## Cs2LiAlCl6 [#164]
PET-OMat-S+D3(BJ) (machine-learned potential) results
bulk modulus B0: 16 GPa

## MnPd4Pt [#12]
PET-OMat-S (machine-learned potential) results
remark: not the ground state
cell volume per atom: 15 A^3/atom